DFT results

crystal, symmetry, system, functional, remark, result
CdSnAsSb, "R3m, no. 160", +1.5% [0001] uniaxial strain, DFT-PBEsol, -, volume 31 A^3/atom
Mg4AgPt3Sb4, P-43m, -, DFT-r2SCAN, -, volume 21 A^3/atom
Y2ScAg3, "P4/mmm, no. 123", -, PET-OMAD-S (machine-learned potential), -, incompressibility 73 GPa
In2SnGeSe4, "P2/m, no. 10", -, DFT-PBEsol, -, elastic Debye temperature θD 208.1 K
Sr3Al2O6, "I4/mmm, no. 139", "(001) biaxial strain, ε = +1.6%", DFT-r2SCAN, -, a-axis lattice constant 3.811 Å; c lattice constant 20.05 Å; crystallographic density Dx 4.708 g/cm^3; nearest-neighbor distance averaged over all atoms 2.043 Å; d_min(O–first shell) 1.787 Å; maximum first-shell bond length around oxygen 1.940 Å
LaCu4In, F-43m, -, DFT-PBEsol, -, incompressibility 106 GPa
Ni3Si2, "R-3m, no. 166", -, optPBE-vdW, -, volume 13 A^3/atom
PdAuNi2Sn8, "I4/mmm, no. 139", -, DFT-PBEsol, -, enthalpy of formation -0.2 eV per atom
K2HgSe, Fm-3m, -, DFT-HSE06, -, volume 32 A^3/atom
Sc2Zr2CoNiZn2, I4mm, -, DFT-PBEsol, "doubtful: the average over energy may be far from the value at the Fermi level itself, and can even change the other way", density of states within about 0.2 eV of the Fermi energy 0.835 states/eV per atom
In2Si2O7, C2/m, +2% uniaxial strain along [001], DFT-PBEsol, -, total energy per atom referenced to zero strain 2.172 meV atom⁻¹; tension-positive uniaxial stress 2.951 GPa
Mn5Fe, P-62m, +1.12% shear strain between [11-20] and [1-100], PET-OMat-S (machine-learned potential), -, lowest zone-center optical phonon frequency (negative if imaginary) 155.9 cm⁻¹